DFT results

crystal & case & method & remark & log10 of the site-normalised net rate (s⁻¹) at 150 °C, parallel reactions not considered & log10 of the site-normalised net rate (s⁻¹) at 250 °C, parallel reactions not considered & log10 of the site-normalised net rate (s⁻¹) at 350 °C, parallel reactions not considered & log10 of the site-normalised net rate (s⁻¹) at 450 °C, parallel reactions not considered \\
\hline
amorphous Ta₂O₅ surface bearing 4.7 OH groups per nm² & reaction C5H7O2* + H* → Hacac at a full inhibitor layer of acetylacetone (enol) (bound by Hacac + OH* → C5H7O2* + H2O; 3.1 per nm²), lateral cell area: 1.27 nm² & transition-state theory on optB88-vdW//r2SCAN+rVV10 & r2SCAN+rVV10 missed its lab check on layers' densities and losses; a higher saddle may lie on the way; one patch of a glass that a learned potential made; other bonds change too; the loss may only thin the layer; the slab has a lower form & -0.5 & 2.2 & 4.1 & 5.4 \\